We ran r2SCAN+rVV10 with HSE06 band edges on pyrochlore Gd2Ti2O7(110) with a monoclinic ZrTe3(001) overlayer (remark: this method failed a lab check: a barrier's change between two metals on one substrate; 4f levels left out) and found that its barrier height Φ_Bn is 1.15 eV and its barrier height Φ_Bp is 3.34 eV.
When the ZrSi2(010)/Si(001) contact is calculated with r²SCAN (remark: an idealized interface; this method failed its lab check), the electron injection barrier at the contact is 0.24 eV and the Schottky barrier height for holes is 0.54 eV.
We ran r2SCAN+rVV10 with HSE06 band edges on cubic KCl(100) with a marcasite-type CuSe2(101) overlayer (remark: this method failed a lab check: a barrier's change between two metals on one substrate) and found that its barrier height Φ_Bn is 4.23 eV and its barrier height Φ_Bp is 2.36 eV.
We ran r2SCAN+rVV10 with HSE06 band edges on ML MoS2 contacted by Fe(110) (remark: this method failed a lab check: a barrier's change between two contacts, against spectra) and found that its barrier height Φ_Bn is 0.751 eV and its barrier height Φ_Bp is 1.327 eV.